| Crystal | System | Method | Remark | O 1s chemical shift in binding energy, referenced to the average of all O sites in the defect-free film [eV] |
|---|---|---|---|---|
| non-crystalline In–Ga–Zn oxide with [In]:[Ga]:[Zn] = 10:1:1 | O atom (neighbours Ga at 1.90 Å (which has 4 O), In at 2.10 Å (5 O), In at 2.22 Å (5 O), In at 2.32 Å (6 O); 2.71 Å from the defect) at an O vacancy holding one H (charge +1; as H on metal; the missing O was bonded to 3 In; nearest metals In at 2.1 Å, In at 2.3 Å, In at 2.4 Å, In at 2.9 Å and Zn at 3.2 Å) | LAK ΔSCF on r2SCAN geometries | not checked against measurements; a learned potential made the glass; without the cell's charged background, about 0.2 eV higher per unit of positive charge | 0.88 |